DFT results

| Formula | System | Method | Remark | Core-hole screening contribution to the Al 2p3/2 BE shift relative to the substrate signal [eV] |
|---|---|---|---|---|
| AlN(0001) slab with three F adatoms per four first-layer Al atoms | surface Al atom (bonded to 3 N, and to O of the adsorbate; 1.8 Å below the adsorbate-free surface's top heavy atom; one of 2 alike) beside intact adsorbed MoO2Cl2, coverage 1.00 per nm² | r²SCAN ΔSCF on r²SCAN+rVV10 geometries | its lab check passed, but had no case like this; the slab has an unscreened polarization field; a bond of the surface opens | 0.12 |